Calculated properties

Within r²SCAN shifted to the HSE06 gap, Li6Y(BO3)3 [P2_1/c] is found to have a long-wavelength limit of the optical refractive index n∞ of 1.61, a high-frequency dielectric constant of 2.61, a n(589 nm) of 1.63, a double refraction at long wavelengths of 0.056, a Δn(589 nm) of 0.058 and a V-number of 67.